Simulation summary

intermetallic YRhAu₂ (space group I4̄m2); DFT-r2SCAN; ΔE_f: -0.67 eV atom⁻¹
intermetallic Au₅Ag₂Al (space group Pbam); DFT-PBEsol; ΔE_f: -0.16 eV atom⁻¹
intermetallic Hf₃Zr₂TiAg₆ (space group Cmm2); DFT (LDA); ΔE_f: -0.15 eV atom⁻¹
In₄AlGaP₃Sb₃ (space group Pmm2); DFT-r2SCAN; ΔE_f: -0.31 eV atom⁻¹
intermetallic Pt₂CuGa (space group I4/mmm); DFT-PBEsol; ΔE_f: -0.49 eV atom⁻¹
intermetallic CaY₂Cu (space group P4/mmm); DFT-r2SCAN; ΔE_f: -0.06 eV atom⁻¹
intermetallic BaSc₂Ni₉ (space group R3̄m); SOGGA (remark: doubtful: it includes the strain energy of another functional's geometry); ΔE_f: -0.22 eV atom⁻¹
intermetallic Fe₁₂GaSn (space group P2/m); vdW-DF2 (remark: doubtful: it includes the strain energy of another functional's geometry); ΔE_f: 0.08 eV atom⁻¹
BaMo3Se3 (space group P63/m); vdW-DF3-opt1 (remark: doubtful: it includes the strain energy of another functional's geometry); ΔE_f: -0.87 eV atom⁻¹
Lu₂O₂Se (space group P6₃/mmc); DFT-r2SCAN; ΔE_f: -3.36 eV atom⁻¹
vanadium boride V₃B₄ (space group Immm); MACE-MPA-0 (machine-learned potential); ΔE_f: -0.82 eV atom⁻¹; vs observed: formation enthalpy -486.6 kJ/mol (298 K)
B19 WIr (space group Pmma); DFT-r2SCAN; ΔE_f: -0.30 eV atom⁻¹